formula, space group, functional, result
C12H20CoN10O6, #2, r²SCAN+rVV10, electron effective mass along an axis tilted 12 degrees from [01−1] 6.9 m_0; electron effective mass along an axis tilted 18 degrees from [011] 34 m_0
C6H15BrN3NaO3, #159, r²SCAN+rVV10, conduction-band effective mass parallel to the ab plane 0.53 m_0; me* along c 0.73 m_0
Ca2SnBr6, #166, r²SCAN+rVV10, conduction-band effective mass parallel to the ab plane 0.34 m_0
C14H18N4O4, #14, r²SCAN+rVV10, me*[010] 5.3 m_0; electron mass 2° off the c-axis 9.6 m_0; effective electron mass at 2° to the a* axis 47 m_0
Rb3NaTe2, Ibam, r²SCAN+rVV10, me*[100] 0.26 m_0; me*[010] 0.27 m_0; me* along c 0.29 m_0
C5H11Cl2N3, #4, r²SCAN+rVV10, me*[100] 1.6 m_0; me*[010] 6.9 m_0
LaRuSbO6, #149, DFT (r2SCAN), conduction-band effective mass parallel to the ab plane 4.5 m_0
K2Ti4O9, C2/m, DFT (r2SCAN), me*[010] 0.95 m_0
In2TiO3, #62, r²SCAN+U, me*[010] 0.47 m_0; me* along c 0.53 m_0; me*[100] 0.67 m_0
C20H12Cl2HgN2, #13, r²SCAN+rVV10, electron effective mass along an axis tilted 13 degrees from [10−1] 4.9 m_0; me*[010] 14 m_0; conduction-band effective mass along the [101] axis 33 m_0
Rb2CuAuBr6, #139, r²SCAN+rVV10, conduction-band effective mass parallel to the ab plane 0.19 m_0
KSO2Br, #59, r²SCAN+rVV10, me*[100] 0.28 m_0; me*[010] 7.5 m_0
K2PmTbSe4, P2/m, r²SCAN+rVV10, me*[010] 0.48 m_0; conduction-band effective mass at 3° from the a axis 0.50 m_0; electron effective mass at 3° from the normal to the ab plane 0.76 m_0
RbCoZrS3, P21/m, DFT (r2SCAN), me*[010] 0.37 m_0; effective electron mass at 15° to the a* axis 1.0 m_0; electron mass 15° off the c-axis 3.2 m_0
YAuSnTe3, #11, r²SCAN+rVV10, conduction-band effective mass at 19° from the a axis 0.24 m_0; me*[010] 0.36 m_0; electron effective mass at 19° from the normal to the ab plane 1.7 m_0
C17H16ClNO2, #2, r²SCAN+rVV10, electron effective mass along an axis tilted 10 degrees from [1−10] 2.1 m_0; electron effective mass along an axis tilted 14 degrees from [110] 3.2 m_0